First-principles data

With DFT-r2SCAN, we obtain for P substituting for As in Ag2VAsO6 in P-1 (1 in 4) a substitution energy of -3.89 eV.
With PET-OMAD-S (machine-learned potential), we obtain for Lu substituting for Mo (site 1 of 2) in MoN in P63/mmc (1 in 16) a substitution energy of -1.81 eV.
With DFT-HSE06, we obtain for a substitutional Bi impurity at the Zr site (Bi_{Zr}) in ZrS in P4/nmm, No. 129 (substitution level 1/16) a substitution energy of 3.71 eV.
With DFT-r2SCAN, we obtain for a substitutional Ca impurity at the Co site (Ca_{Co}) in C15 Co2Ti in Fd-3m, No. 227 (substitution level 1/16) a substitution energy of 4.11 eV.
With DFT-HSE06, we obtain for a substitutional Cu impurity at the Zn site (Cu_{Zn}) in Zn6Ru in Fm-3m, No. 225 (substitution level 1/24) a substitution energy of -0.10 eV.
With DFT-PBEsol, we obtain for Sc substituting for La in Rb2LaOsO6 in Fm-3m (1 in 4) a substitution energy of 0.94 eV.
With DFT-PBEsol, we obtain for a substitutional Cd impurity at the Al site (Cd_{Al}) (site 1 of 2) in TaAlBa2O6 in R-3m, No. 166 (substitution level 1/4) a substitution energy of 6.68 eV.
With PET-OMat-S (machine-learned potential), we obtain for a substitutional Al impurity at the Zn site (Al_{Zn}) (site 1 of 3) in Zn5Pd4Rh in P4/mmm, No. 123 (substitution level 1/20) a substitution energy of -0.65 eV.
With DFT-r2SCAN, we obtain for a substitutional Ge impurity at the Si site (Ge_{Si}) (next to 2 Hf, 2 Mo and 2 Pt) in Pt4MoHfSi6 in Pm, No. 6 (substitution level 1/12) a substitution energy of 0.44 eV.
With OFR2, we obtain for a substitutional Ni impurity at the Al site (Ni_{Al}) (next to 9 Al and 3 Mo) in Al5Mo in R-3c, No. 167 (substitution level 1/40) (remark: doubtful: it includes the strain energy of another functional's geometry) a substitution energy of -0.24 eV.
Calculations on a substitutional Mn impurity at the Mg site (Mn_{Mg}) in MgCN2 in R-3m, No. 166 (substitution level 1/8) with PET-OMat-S (machine-learned potential) yield a substitution energy of 2.47 eV.
With DFT-PBEsol, we obtain for a substitutional Nb impurity at the vanadium site (Nb_{V}) in TiAl3-type Pd3V (substitution level 1/8) (remark: doubtful) a substitution energy of -0.78 eV.
With DFT-PBEsol, we obtain for a substitutional Lu impurity at the Sc site (Lu_{Sc}) in NiRuSc2 in Fm-3m, No. 225 (substitution level 1/16) a substitution energy of 0.32 eV.
Calculations on a substitutional In impurity at the Zn site (In_{Zn}) in Ni2ZnSe4 in I4_1/amd, No. 141 (substitution level 1/4) with r2SCAN+SOC (remark: doubtful: it includes the strain energy of another functional's geometry) yield a substitution energy of 0.31 eV.
With r2SCAN+D3(BJ), we obtain for a substitutional As impurity at the S site (As_{S}) (site 5 of 7) in Sn3HfS7Se in Cm, No. 8 (substitution level 1/14) a substitution energy of 2.24 eV.
Calculations on Zr substituting for Ti in Ti2WNi in Fm-3m (1 in 16) with DFT-r2SCAN yield a substitution energy of 0.58 eV.
With DFT-HSE06, we obtain for a substitutional Zn impurity at the Al site (Zn_{Al}) in Al2Ag3La in P6/mmm, No. 191 (substitution level 1/12) (remark: doubtful: it includes the strain energy of another functional's geometry) a substitution energy of 0.16 eV.
Calculations on a substitutional In impurity at the Al site (In_{Al}) in Al2Ca3Si2 in C2/m, No. 12 (substitution level 1/10) with DFT-PBEsol yield a substitution energy of 0.09 eV.
With DFT-r2SCAN, we obtain for a substitutional Bi impurity at the Ge site (Bi_{Ge}) in Ge2SnTe4 in P-1, No. 2 (substitution level 1/10) a substitution energy of -0.41 eV.
With MS2, we obtain for a substitutional Hf impurity at the Y site (Hf_{Y}) in C15 Co2Y (substitution level 1/8) (remark: doubtful: it includes the strain energy of another functional's geometry) a substitution energy of -0.46 eV.
Calculations on a substitutional Al impurity at the Fe site (Al_{Fe}) in Fe4MnSc in F-43m, No. 216 (substitution level 1/16) with DFT (LDA) (remark: doubtful: it includes the strain energy of another functional's geometry) yield a substitution energy of -0.89 eV.
Calculations on a substitutional B impurity at the Se site (B_{Se}) (3-fold site) in Chevrel-phase Mo3Se4 (substitution level 1/16) with DFT-PBEsol yield a substitution energy of 3.48 eV.
With PET-OMat-S (machine-learned potential), we obtain for a substitutional Se impurity at the P site (Se_{P}) in ZnRbP in P-6m2, No. 187 (substitution level 1/12) a substitution energy of -0.77 eV.
With SOGGA, we obtain for a substitutional Cl impurity at the I site (Cl_{I}) (1-fold site) in TeI4 in P-1, No. 2 (substitution level 1/24) (remark: doubtful: it includes the strain energy of another functional's geometry) a substitution energy of -0.33 eV.
Calculations on Ti substituting for Sc in Mg2Sc3Pd3 in P63/mcm (1 in 12) with DFT-HSE06 yield a substitution energy of 1.00 eV.
Calculations on a substitutional Sn impurity at the Zr site (Sn_{Zr}) in ZrSrGeO5 in C2/c, No. 15 (substitution level 1/4) with r2SCAN+rVV10 yield a substitution energy of 5.35 eV.
With SevenNet-0 (machine-learned potential), we obtain for a substitutional Bi impurity at the Sb site (Bi_{Sb}) (site 4 of 5) in In7PAsSb5 in P1, No. 1 (substitution level 1/10) a substitution energy of 0.33 eV.
Calculations on a substitutional Li impurity at the Pd site (Li_{Pd}) in AuPdTi6 in Pm-3, No. 200 (substitution level 1/4) with MACE-MPA-0 (machine-learned potential) yield a substitution energy of 2.75 eV.
Calculations on a substitutional F impurity at the O site (F_{O}) in RuScSr2O6 in R-3, No. 148 (substitution level 1/18) with DFT-r2SCAN (remark: not the ground state; doubtful: two programs disagree under PBEsol) yield a substitution energy of -1.31 eV.
Calculations on a substitutional Mn impurity at the Si site (Mn_{Si}) in CdI2-type SiS2 (substitution level 1/9) with MACE-MPA-0 (machine-learned potential) (remark: doubtful: it includes the strain energy of another functional's geometry) yield a substitution energy of -0.12 eV.
With DFT-HSE06, we obtain for a substitutional Sn impurity at the Sc site (Sn_{Sc}) in AlScO3 perovskite (substitution level 1/8) (remark: doubtful: it includes the strain energy of another functional's geometry) a substitution energy of 7.60 eV.
Calculations on Ge substituting for B in AlBNP in Pmc21 (1 in 8) with DFT-PBEsol yield a substitution energy of 2.00 eV.